First-principles data

hydroxylated alpha-phase Al2O3 (0001) with 15.3 × 10¹⁴ bridging OH groups per cm², adsorbed product of the step OH* + MeSO3H → O3SMe* + H2O, coverage 0.73 per nm²; r²SCAN on r²SCAN+rVV10 geometries (remark: the product may have lower forms); shift of the vacuum level by the adsorbate (relative to the adsorbate-free surface) 0.61 eV
(101) surface of α-cristobalite SiO2 with a single-silanol density of 4.9 nm⁻², adsorbed product of the step O-Hf(C5H5)(NMe2)2* + H2O2 → O-Hf(C5H5)(NMe2)(OOH)* + HNMe2 (earlier: HfCp(NMe2)3 binds at O-H and loses NMe2 as HNMe2), coverage 0.61 per nm²; r²SCAN on r²SCAN+rVV10 geometries (remark: the product may have lower forms); shift of the vacuum level by the adsorbate (relative to the adsorbate-free surface) -0.24 eV
amorphous InGaZnO4 surface at a coverage of 6.9 OH per nm², intact adsorbed HfCl4, coverage 0.86 per nm²; r²SCAN on r²SCAN+rVV10 geometries (remark: one small patch, and a learned potential made the glass; the surface is metastable, as it has a lower form; a bond of the surface opens); shift of the vacuum level by the adsorbate (relative to the adsorbate-free surface) 1.41 eV
Si(100)-(2×1), with one OH and one H on each dimer, and every OH on the same side of the row, reacted CF3COOH (inserted into a surface Si-Si bond), coverage 0.85 per nm²; r²SCAN on r²SCAN+rVV10 geometries (remark: other products may be lower); shift of the vacuum level by the adsorbate (relative to the adsorbate-free surface) 0.17 eV
OH-terminated m-HfO2(-111) (terminal OH: 2.3 nm⁻², bridging OH: 2.3 nm⁻²), adsorbed product of the step O-H* + (O)2Hf(NMe2)2* → (O)3Hf(NMe2)* + HNMe2 (earlier: Hf(NMe2)4 binds at O-H and loses NMe2 as HNMe2, then the grafted group loses NMe2 as HNMe2 to another O-H), coverage 0.76 per nm²; r²SCAN on r²SCAN+rVV10 geometries (remark: the product may have lower forms); shift of the vacuum level by the adsorbate (relative to the adsorbate-free surface) -0.22 eV
bare MgO (100) substrate, intact adsorbed W(CO)6, coverage 0.71 per nm²; r²SCAN on r²SCAN+rVV10 geometries; shift of the vacuum level by the adsorbate (relative to the adsorbate-free surface) 1.06 eV
NH2/NH-terminated β-Si3N4(0001) with 6.0 NH2 nm⁻² and 6.0 NH nm⁻², adsorbed product of the step N-H* + N-Hf(NMe2)3* → (N)2Hf(NMe2)2* + HNMe2 (earlier: Hf(NMe2)4 binds at N-H and loses NMe2 as HNMe2), coverage 0.67 per nm²; r²SCAN on r²SCAN+rVV10 geometries (remark: the product may have lower forms); shift of the vacuum level by the adsorbate (relative to the adsorbate-free surface) 0.28 eV
bare GaAs (110) substrate, intact adsorbed acetic acid, coverage 0.74 per nm²; r²SCAN on r²SCAN+rVV10 geometries; shift of the vacuum level by the adsorbate (relative to the adsorbate-free surface) -0.58 eV
hydroxylated (-111) face of monoclinic-phase ZrO2 bearing 4.5 bridging OH groups per square nanometer, adsorbed product of the step O-H* + SiH2(NEt2)2 → O-SiH2(NEt2)* + HNEt2, coverage 0.75 per nm²; r²SCAN on r²SCAN+rVV10 geometries (remark: the product may have lower forms); shift of the vacuum level by the adsorbate (relative to the adsorbate-free surface) -0.38 eV
(0001)-oriented hexagonal La2O3 with a hydroxylated surface carrying 10.0 OH sites per nm², adsorbed product of the step O-H* + O-Hf(NEtMe)3* → (O)2Hf(NEtMe)2* + HNEtMe (earlier: Hf(NEtMe)4 binds at O-H and loses NEtMe as HNEtMe), coverage 0.83 per nm²; r²SCAN on r²SCAN+rVV10 geometries (remark: one of several forms of this termination; the surface is metastable, as it has a lower form; the product may have lower forms); shift of the vacuum level by the adsorbate (relative to the adsorbate-free surface) 0.67 eV
clean Ge(100)-p(2×2) with buckled dimers, reacted O2 (split into 2 × O (on Ge)), coverage 0.78 per nm²; r²SCAN on r²SCAN+rVV10 geometries (remark: other products may be lower); shift of the vacuum level by the adsorbate (relative to the adsorbate-free surface) 0.22 eV
AlN(10-10), with one NH2 on each top Al and one H on each top N, adsorbed product of the step N-AlMe(OiPr)* + NH3 → N-Al(NH2)(OiPr)* + CH4 (earlier: AlMe2(OiPr) monomer binds at N-H and loses Me as CH4), coverage 1.08 per nm²; r²SCAN on r²SCAN+rVV10 geometries (remark: the product may have lower forms); shift of the vacuum level by the adsorbate (relative to the adsorbate-free surface) -0.17 eV